Calculated properties

formula; symmetry; system; functional; remark; result
monoclinic BaSrBi4O12; C2/m; -; r2SCAN+rVV10; doubtful: it includes the strain energy of another functional's geometry; ΔE_mix vs. P-31m SrBi2O6 and P-31m BaBi2O6 6.359 meV atom⁻¹
Ta7Cr6; R-3m; (10-11) surface, 4.2 Å film; DFT (PBEsol); -; surface formation energy 3.38 J/m²